{"compound": "CH₂C(ads) → CH₂(ads) + C(ads) on Rh(100)", "method": "r²SCAN+rVV10//rev-vdW-DF2", "remark": "not checked against measurements", "reaction energy with each species adsorbed separately [eV]": -0.40}
{"compound": "surface reaction SiH₄_ad → SiH₃_ad + H_ad on Si-terminated Mo₃Si(110) in the presence of 17.7 coadsorbed F per nm²", "system": "slab area 1.35 × 10⁻¹⁴ cm² per cell", "method": "RPBE//rev-vdW-DF2", "remark": "the surface itself rearranges; it may split as it lands; the barrier may be too high, as the path starts above the reactants' lowest state; the layer rearranges into a higher form than its reference, and a lower one may exist", "activation energy from the adsorbed reactant [eV]": 3.00}
{"compound": "rutile TiO₂", "space_group": "P4₂/mnm, #136", "system": "substitutional ruthenium impurity at the titanium site (Ru_Ti), net charge +2, spin quantum number 1, approx. C2 local symmetry", "method": "HSE06 hybrid DFT", "combined contribution of all oxygen atoms to the net spin magnetisation [electrons]": 0.58, "combined contribution of all ruthenium atoms to the net spin magnetisation [electrons]": 1.39, "combined contribution of all titanium atoms to the net spin magnetisation [electrons]": 0.04}
{"compound": "monoclinic ZrO₂", "space_group": "P2₁/c, #14", "system": "gallium–fluorine defect pair (Ga_Zr–F_O), charge +1, spin 1/2, on the O site with 3 Zr at a mean 2.09 Å, about C1 symmetry, nucleus: O with 1 Ga at 2.12 Å and 2 Zr at 2.30 to 2.33 Å, with the most spin", "method": "PBEsol on HSE06 geometries", "remark": "a lower, rearranged state exists", "isotropic ¹⁷O hyperfine constant A_iso [MHz]": -23.8, "A_dip(¹⁷O) (A∥ = A_iso + 2A_dip) [MHz]": -90.1, "¹⁷O quadrupolar coupling constant C_Q [MHz]": -8.81, "Voronoi spin population of the atom [electrons]": 0.627}
{"compound": "alpha-quartz SiO2", "space_group": "P3221", "system": "Mg on Si's site next to S on O's site, charge +1, spin 1/2, about C1 symmetry, nucleus: O with 1 S at 1.59 Å and 1 Si at 1.72 Å, 1.59 Å from the atom with the most spin", "method": "DD-PBE0 on HSE06 geometries", "remark": "this charge is never the stable one", "isotropic ¹⁷O hyperfine constant A_iso [MHz]": -22.1, "A_dip(¹⁷O) (A∥ = A_iso + 2A_dip) [MHz]": -23.8, "¹⁷O quadrupolar coupling constant C_Q [MHz]": -10.6, "Voronoi spin population of the atom [electrons]": 0.126}
{"compound": "orthorhombic YF₃", "space_group": "Pnma, #62", "system": "argon interstitial (Arᵢ)", "method": "r2SCAN meta-GGA", "closest argon–fluorine distance, charge state 0 [Å]": 2.62, "closest argon–fluorine distance, charge state -2 [Å]": 2.60, "closest argon–fluorine distance, charge state -4 [Å]": 2.63}
{"compound": "FeF₃(011̄2) slab at its fivefold-coordinated site", "system": "reaction Fe* + 3 F* + 2 Sn(acac)2(g) → Fe vacancy + FeF(acac)2(g) + 2 SnF(acac)(g) at a top Fe atom (originally bonded to 5 F), periodic surface cell, 1.33 nm² in area", "method": "HSE06-D3(BJ)//r²SCAN+rVV10", "remark": "r2SCAN+rVV10 missed its lab check on which materials etch", "overall ΔE per removed atom [eV]": 2.74}
{"compound": "Mg1 Se2 Zn1", "space_group": "P4̄m2, #115", "system": "substitutional arsenic impurity at the selenium site (As_Se), atomically ordered alloy", "method": "G₀W₀@r²SCAN + r²SCAN+rVV10 relaxation energies", "remark": "a charge may not be stable; the host's gap may be too narrow; not converged with the cell's size; not checked against measurements", "(2+/1+) level relative to the valence band maximum [eV]": 0.19, "(1+/0) level relative to the valence band maximum [eV]": 0.70}
{"compound": "gaseous La(thd)3(C7H10N2) (C7H10N2 has SMILES CN(C)c1ccncc1)", "system": "from the crystal with space group P21, 2 formula units per primitive cell, hypothetical packing copied from the Sm analogue", "method": "rev-vdW-DF2", "dipole moment magnitude [D]": 7.83, "mean r(La–O) [Å]": 2.428, "mean r(La–N) [Å]": 2.697}
{"compound": "HfO₂:Si,Ce (6.25 and 6.25 cat%, respectively) in the monoclinic P21/c phase", "system": "relaxed lattice parameters and positions (zero stress), one Hf₂₈Si₂Ce₂O₆₄ SQS, no configurational averaging", "method": "DFT-LDA", "remark": "not checked against measurements", "relative energy with respect to the ferroelectric Pca2_1 phase [meV per formula unit]": -38.0}
{"compound": "cleavage of the Si-O bond at Si(CH₃)₂-O by the HF₂⁻ anion in water, low-κ organosilicate ring model Si(CH₃)₂O(SiH₂O)", "system": "3 additional explicit H₂O, etchant at 1 mol L⁻¹, associative reaction path", "method": "ωB97M-V/SMD//B3LYP-D4", "remark": "this method missed its lab check", "electronic energy change on forming the reactant complex from the isolated reactants [kJ mol⁻¹]": -26.4, "electronic energy of the first transition state (Si–F bond formation with hydrogen transfer) with respect to the isolated reactants [kJ mol⁻¹]": -24.8, "electronic energy of the adduct intermediate relative to the separated reactants [kJ mol⁻¹]": -53.3, "product complex (PC) electronic energy relative to infinitely separated reactants [kJ mol⁻¹]": -141.1}
{"compound": "Cr at the Σ17 (530)[001] symmetric tilt boundary in bcc Mo", "system": "Mo substitutional site, 3.0 Å off the boundary plane, 1 solute/0.87 nm²", "method": "r2SCAN meta-GGA", "remark": "this method missed its lab check", "energy of the segregated solute minus that of the solute on a substitutional site in bulk Mo [eV]": 0.00}
{"compound": "initially bare Si(111), with adatoms and rest atoms (2×2), after adsorbing 2.6 I per nm²", "system": "1.53 nm² cell", "method": "rev-vdW-DF2//r²SCAN+rVV10", "remark": "a rebuilt layer, which a real surface needn't reach; r2SCAN+rVV10 missed its lab check on level shifts", "shift of the vacuum level from the unmodified surface, relative to the potential deep in the slab [eV]": 0.18}
{"compound": "β-Si₃N₄(0001) (NH₂: 6.0 nm⁻², NH: 6.0 nm⁻²)", "system": "etch step (*N)2Si(OH)2 + H2O(g) + H2O(g) → (*N)Si(OH)3 + *NH + H2O(g) (H2O breaking the Si-N back bond, with a second H2O as the proton's relay; once the site has reacted with 1 H2O; the site also has a dative bond to *NH2), simulation box with 1.50 nm² in-plane area", "method": "rev-vdW-DF2//r²SCAN+rVV10", "remark": "not checked against measurements; a better way to the gas may need less; includes the relief of any strain from the step before; other bonds change too", "desorption energy of the gas-phase product [eV]": 0.73}
{"compound": "Al1 N1", "system": "scandium–beryllium defect pair (Sc_Al–Be_Al), charge +1, spin 1, about C1 symmetry, nucleus: Al with 4 N at 1.87 to 1.89 Å, 1.89 Å from the atom with the most spin", "method": "HSE06 hybrid DFT", "remark": "the isotropic part lacks core polarization", "isotropic hyperfine parameter a for ²⁷Al [MHz]": -13.7, "²⁷Al dipolar hyperfine coupling b (A_∥ = a_iso + 2b) [MHz]": 0.53}
{"compound": "hydroxylated monoclinic HfO2(-111), with 2.3 terminal OH and 2.3 bridging OH per nm²", "system": "C atom (bonded to 2 H and O, and to O of the surface) of intact adsorbed HCHO, coverage 0.76 per nm²", "method": "HSE06 ΔSCF on r²SCAN+rVV10 geometries", "remark": "its lab check passed, but had no case like this; a bond of the surface opens", "C 1s BE (vs. E_vac of the adsorbate-free surface, one-point calibration to experiment) [eV]": 292.50}
{"compound": "insertion reaction TiF₄ + GeH₂ → Ti(GeH₂F)F₃ in the gas phase", "method": "PBE0-D3(BJ)//ωB97X-D3(BJ)", "remark": "the same calculation in ωB97M-V missed its lab check on transition metals' reaction enthalpies; the bond is only partly broken in the product", "H(products) − H(reactants) at 298 K [kJ mol⁻¹]": -52.9}
{"compound": "N-decorated V_O near the interface between amorphous Al₂O₃ and monolayer MoS₂", "system": "1.5 Å from interface 1 on the amorphous Al₂O₃ side", "method": "HSE06+D3(BJ)", "remark": "one site in one model; this method missed its lab check", "one third of the trace of the 14N hyperfine tensor A, atom with the most spin, charge state 0 [MHz]": 29.3}
{"compound": "As1 In1", "system": "nickel interstitial (Niᵢ)", "method": "r²SCAN+rVV10 with HSE06 band edges", "remark": "a lower state may be missing; a further charge may be stable; this method missed its lab check", "maximum stable charge state [e]": 1, "lowest stable charge state [e]": 0.00}
{"compound": "SiGe (F-43m) with Be on 3.12% of the Ge sites (7.3×10²⁰ cm⁻³)", "system": "ordered alloy, periodic array of neutral dopants, at the undoped r2SCAN lattice, no spin-orbit coupling", "method": "HSE06 on r²SCAN geometries", "remark": "not checked against measurements", "ratio of free-hole concentration to dopant concentration": 2, "calculated E_C − E_V of the undoped host [eV]": 1.091}
{"compound": "hydroxylated α-Al₂O₃(0001) surface with 15.3 bridging OH groups per nm²", "system": "C atom (in C12H29N3Ta; bonded to N and 3 C) of the adsorbed product of the step O-H* + Ta(NtBu)(NEt2)3 → O-Ta(NtBu)(NEt2)2* + HNEt2, adsorbed at an areal density of 0.73/nm²", "method": "r²SCAN ΔSCF on r²SCAN+rVV10 geometries", "remark": "not checked against measurements; the product may have lower forms", "core-level C 1s binding-energy shift (relative to C bonded to N and 3 C in gaseous Ta(NtBu)(NEt2)3) [eV]": -1.06, "initial-state part of the C 1s shift (relative to C bonded to N and 3 C in gaseous Ta(NtBu)(NEt2)3) [eV]": -0.37, "final-state (screening) part of the C 1s shift (relative to C bonded to N and 3 C in gaseous Ta(NtBu)(NEt2)3) [eV]": -0.69}
{"compound": "aqueous oxidation of the Si-C bond of Si(OH)₂F-CH₃ (a cluster model of a low-k organosilicate) by HO₂⁻", "system": "3 additional explicit water molecules, 1 M etchant, stepwise oxidation", "method": "DLPNO-CCSD(T)/CBS//B3LYP-D4 plus ωB97M-V/SMD solvation", "remark": "this method missed its lab check", "ΔG‡(25 °C, largest rise from reactants or any earlier minimum) [kJ mol⁻¹]": 104.3, "lg(k/s⁻¹) per bond from Eyring theory at 25 °C and c(etchant) = 1 mol/L": -5.5}
{"compound": "α-AlF₃(011̄2), six-coordinated site", "system": "top Al atom (originally bonded to 6 F) carrying 3 OiPr (the surface has 3 F fewer), periodic surface cell, 1.92 nm² in area", "method": "r²SCAN+rVV10", "remark": "a state may be metastable", "QTAIM charge of the Al atom [e]": 2.63, "combined Bader charge of the ligands [e]": -2.44, "outward displacement of the Al atom [Å]": 0.32, "shortest bond length between the Al atom and the surface [Å]": 1.92, "number of bonds still linking the Al atom to the surface": 3}
{"compound": "Nb_4 cluster on monolayer WSe₂", "system": "most stable configuration found, no reaction with the surface", "method": "DFT (PBEsol)", "remark": "the same calculation in r2SCAN+rVV10 missed its lab check; the intact adatom is only metastable", "E_b/n relative to isolated adatoms (positive = attractive) [eV]": 2.48, "E_detach (one atom to an isolated adatom) [eV]": 3.39}